DFT results

r2SCAN gives an InNaGe₂O₆(110) slab (space group No. 15) a surface energy γ of 0.89 J/m². r2SCAN gives the (0001) surface of HfZr3 (space group P63/mmc) a surface energy γ of 1.81 J/m².